## Ba3ZnO4 [R-3c]
strained cells' stresses (r2SCAN+rVV10) results
longitudinal elastic constant supplied to AMSET: 129 GPa

## Ti3NbO8 [P2/m]
r2SCAN+rVV10 results
remark: the magnetic order is undecided
net spin moment: 0.04 Bohr magnetons per atom

## Fe3GaSi2 [P-3m1]
r²SCAN results
crystal density: 7.68 g/cc
formation energy with respect to competing phases: 111 meV atom⁻¹
cohesive energy: 4.47 eV per atom
DOS(EF): 0.38 per eV per atom

## FeIrBr6 [P-31c]
r2SCAN+U+rVV10 results
largest site-resolved magnetic moment: 3.98 Bohr magnetons
magnetic polarization J: 0.00 T
energy by which FM order is favored over the best competing order: -9 meV per magnetic atom